Calculated properties

When a Cl-on-S substitution (5-fold site) in AuLaS2 (space group Pbcm) (substitution level 1/16) is calculated with r2SCAN+rVV10 (remark: doubtful: it includes the strain energy of another functional's geometry), the energy of substitution is 0.40 eV.
When Al substituting for Mg in Ca2MgCu2 (space group P-3m1) (1 in 6) is calculated with r2SCAN+rVV10, the energy of substitution is -0.79 eV.
We ran DFT-PBEsol on a Fe-on-Rh substitution (4-fold site) in PtRh3La2P4 (space group C222) (substitution level 1/9) and found that its energy of substitution is 0.54 eV.
When a Cr-on-Nb substitution in Cr3Si-type PtNb3 (substitution level 1/24) is calculated with PET-OMat-S (machine-learned potential), the energy of substitution is 0.89 eV.